Computed values

Within r²SCAN + Boltzmann transport with a constant mean free path, Cu3Au-type VIr$_3$ (r2SCAN structure) (remark: this method missed its lab check; the bands' parts of the mean Hall coefficient nearly cancel, so unequal scattering could change even its sign) is found to have an apparent carrier concentration from the magnitude of the mean Hall coefficient at 295 K of 20.2 ×10²² cm⁻³ and a Hall mobility per nm of mean free path at 295 K of 0.288 cm²/(V s).
Within PBEsol + Boltzmann transport with a constant mean free path, the Ba-Ni-Al compound BaNi$_2$Al$_9$ (space group P6/mmm) (r2SCAN structure) (remark: the same calculation in r2SCAN missed its lab check) is found to have an apparent carrier concentration from the magnitude of the mean Hall coefficient at 295 K of 16.2 ×10²² cm⁻³ and a Hall mobility per nm of mean free path at 295 K of 0.208 cm²/(V s).
bcc K (r2SCAN structure) was studied in HSE06 + Boltzmann transport with a constant mean free path (remark: the same calculation in r2SCAN missed its lab check), where its apparent carrier concentration from the magnitude of the mean Hall coefficient at 295 K equals 1.31 ×10²² cm⁻³ and its Hall mobility per nm of mean free path at 295 K equals 2.09 cm²/(V s).
Within r²SCAN + SOC + Boltzmann transport with a constant mean free path, the Ba-In compound BaIn$_2$ (space group Imma) (r2SCAN structure, axes a < b < c) (remark: the same calculation in r2SCAN missed its lab check) is found to have an apparent carrier concentration from the magnitude of the mean Hall coefficient at 295 K of 0.655 ×10²² cm⁻³ and a Hall mobility per nm of mean free path at 295 K of 1.52 cm²/(V s).